Calculated properties

ThMnCuGe2 (P4/nmm, no. 129) by r²SCAN -> maximum local magnetic moment 3.52 μ_B, spontaneous magnetization 0.00 T, abs(P(EF)) 0.0 %, energetic preference for ferromagnetism over the lowest-lying alternative ordering -46 meV per magnetic atom